Simulation summary

Au<sub>5</sub>Ag<sub>6</sub>Zn in Immm / r2SCAN+D4 / calculated band gap 0.0 eV
CdHg6SeTeS5 in No. 8 / DFT-LDA / calculated band gap 0.0 eV
CaZrIr<sub>2</sub> in P4/mmm / v2-sregTM / calculated band gap 0.0 eV
YbCoNiSi<sub>2</sub> in F222 / HSEsol / calculated band gap 0.0 eV